Simulation summary

crystal	symmetry	system	theory	remark	pair binding energy (positive when binding is favorable) [eV]
Cu	Fm-3m, #225	pair of substitutional tungsten (replacing copper) and interstitial nitrogen atoms, 108-site supercell, pair separation 4.10 Å, 1 common host neighbor, N coordinated by 6 Cu	RPBE on rescaled r2SCAN geometries	not checked against measurements	0.064